Task: estimate the RPBE result for TaVC2 in P-6m2.
Answer: mean density of states in a window of roughly ±0.2 eV centred on EF 0.485 states/eV per atom

Q: What does DFT-PBE give for C16 Zr2Ni in I4/mcm?
A: The mean density of states in a window of roughly ±0.2 eV centred on EF is 1.083 states/eV per atom.